Compound	Space group	Case	Theory	Result
fcc Ir	Fm-3m	-	rSCAN	density of electronic states g(E) within roughly 0.4 eV on either side of the Fermi level 0.911 states/eV per atom
iridium nickel germanide IrNiGe2	Pmc21, no. 26	-	AM05	density of electronic states g(E) within roughly 0.4 eV on either side of the Fermi level 0.330 states/eV per atom
Hf3Zr3IrSb2	P31m	-	vdW-DF3-opt1	density of electronic states g(E) within roughly 0.4 eV on either side of the Fermi level 0.776 states/eV per atom
intermetallic PtAu3	Pmm2, no. 25	neutral gold vacancy (V_Au) (site 1 of 3), 32-atom cell	OFR2	density of electronic states g(E) within roughly 0.4 eV on either side of the Fermi level 0.455 states/eV per atom
NbW3Se8	Pmm2	-	rev-vdW-DF2	density of electronic states g(E) within roughly 0.4 eV on either side of the Fermi level 0.318 states/eV per atom
Nb2GaC	R-3m	Pb substituting for Ga, 1 in 7	r²SCAN+SOC	density of electronic states g(E) within roughly 0.4 eV on either side of the Fermi level 0.479 states/eV per atom
intermetallic Y3Cu2In3	P31m, no. 157	-	optB88-vdW	density of electronic states g(E) within roughly 0.4 eV on either side of the Fermi level 0.673 states/eV per atom
RbKAuBr4	Pmmm	-	rSCAN	density of electronic states g(E) within roughly 0.4 eV on either side of the Fermi level 0.311 states/eV per atom
O8 Si3 W1	C222, no. 21	-	DFT (r2SCAN)	density of electronic states g(E) within roughly 0.4 eV on either side of the Fermi level 0.456 states/eV per atom
Hf5AlSn2	C2/c	neutral Hf vacancy (6-fold site), 32-atom cell	r²SCAN+SOC	density of electronic states g(E) within roughly 0.4 eV on either side of the Fermi level 0.851 states/eV per atom
L12 TiRh3	-	substitutional germanium impurity at the titanium site (Ge_Ti), 1 in 8	DFT-PBEsol	density of electronic states g(E) within roughly 0.4 eV on either side of the Fermi level 0.856 states/eV per atom
C15 TiCr2	-	substitutional tungsten impurity at the titanium site (W_Ti), 1 in 8	r²SCAN+SOC	density of electronic states g(E) within roughly 0.4 eV on either side of the Fermi level 0.578 states/eV per atom
Fe2CoGaC	P2/m	-	r²SCAN+rVV10	density of electronic states g(E) within roughly 0.4 eV on either side of the Fermi level 0.573 states/eV per atom; spin polarisation near the Fermi level -40.69 %; maximum local spin moment 2.128 μ_B
intermetallic Y3Pt2Ni	P4/mmm, no. 123	-	optPBE-vdW	density of electronic states g(E) within roughly 0.4 eV on either side of the Fermi level 0.611 states/eV per atom; Hill-averaged shear modulus GH 38.16 GPa; polycrystalline Young's modulus (Hill) 101.7 GPa; stiffness matrix element C11 156.2 GPa; stiffness matrix element C12 74.63 GPa; stiffness matrix element C13 72.13 GPa
intermetallic FeCo5Ga6	C2/m, no. 12	-	hybrid DFT (HSE06)	density of electronic states g(E) within roughly 0.4 eV on either side of the Fermi level 0.161 states/eV per atom
NbAu2	P6/mmm	-	HISS	density of electronic states g(E) within roughly 0.4 eV on either side of the Fermi level 0.240 states/eV per atom